Calculated properties

[r²SCAN] Co3Fe2 (C2/m, no. 12) (remark: metallic, and in good metals electrons carry most of the heat): Pugh ratio (K/G) = 1.76, longitudinal sound velocity vL = 6.41 km s⁻¹, shear-wave speed cs = 3.64 km s⁻¹, average speed of sound = 4.05 km s⁻¹, θ_Debye = 537 K, minimum lattice thermal conductivity = 1.5 W/(m K)
[r2SCAN+rVV10] C7H4AsF7N4S3 (P-1): calculated band gap Eg = 1.8 eV
[r2SCAN+rVV10] Ge3Sb2O9 (P6_3/m, no. 176): Pugh ratio (K/G) = 1.47, longitudinal sound velocity vL = 4.16 km s⁻¹, shear-wave speed cs = 2.49 km s⁻¹, average speed of sound = 2.75 km s⁻¹, θ_Debye = 334 K, minimum lattice thermal conductivity = 0.85 W/(m K)
[r2SCAN+rVV10] C11H9N5O (P2_1, no. 4): average Bader volume of C = 9.1 Å3, average Bader volume of H = 5.8 Å3, average Bader volume of O = 18.4 Å3, average Bader volume of N = 14.0 Å3
[r2SCAN+rVV10] PbS (I4/mmm, no. 139): average Bader volume of Pb = 27.2 Å3, average Bader volume of S = 29.8 Å3
[r²SCAN] CuMgSr2 (Amm2, no. 38): volume = 34 A^3/atom
[r2SCAN+rVV10] U3NbSb5 (P63/mcm): N(EF) = 0.60 per eV per atom
[r2SCAN+rVV10] Rb3KCaCl6 (R-3c): Cl-site Vzz = 1.51 ×10²¹ V/m², quadrupole asymmetry parameter for chlorine = 0.56, Cl quadrupolar coupling magnitude = 2.98 MHz, highest zero-field quadrupole resonance frequency of the Cl nuclei = 1.56 MHz